Simulation summary

OH-terminated m-ZrO2(-111) (4.5 bridging OH nm⁻²), surface Zr atom (bonded to 7 O, and to O of the adsorbate; 1.2 Å below the adsorbate-free surface's top heavy atom) beside intact adsorbed tricarbonyl(1,3-cyclohexadiene)ruthenium, θ = 0.75 nm⁻² / r²SCAN ΔSCF on r²SCAN+rVV10 geometries (remark: its lab check passed, but had no case like this; its calibration, in a metal, may not carry over; less sure for a transition metal in a compound) / BE(Zr 3d5/2) relative to E_vac of the surface prior to adsorption (single-line experimental calibration): 186.61 eV